DFT results

| Crystal | Space group | Case | Functional | Computed bandgap [eV] | measured |
|---|---|---|---|---|---|
| ferroelectric LiTaO3 | R3c | - | PBE0@PBE | 6.32 | band gap 4.7 eV |
| trigonal SSe3W2 | P-3m1 | - | HSE06@PBE | 1.01 | - |
| Pb2SeSO6 | Pm | +1% biaxial strain in the (010) plane | optB86b-vdW | 3.03 | - |
| monoclinic CdGeH2O4 | Pm | biaxially strained by +0.5% in the (001) plane | PBEsol | 1.28 | - |
| palmierite-type O8P2Sr3 | - | +2% strain along [11-20], no Poisson relaxation | r²SCAN | 6.29 | - |
| hexagonal boron nitride | - | biaxially strained by +2.4% in the (0001) plane, cell otherwise fixed | GW (G0W0 from PBEsol) | 4.80 | unstrained BN (hexagonal, P63/mmc): band gap 6.4 eV (approximate) |
| SrCaO2 | P-6m2 | - | GW (G0W0 from PBE) | 4.81 | - |
| monoclinic HZO | P21 | biaxially strained by -0.8% in the (100) plane | HSE06@PBE | 5.64 | - |